| Crystal | Space group | Theory | Formation enthalpy [eV per atom] |
|---|---|---|---|
| Pt₂SnS₂Se₄ | #5 | rVV10 | -0.40 |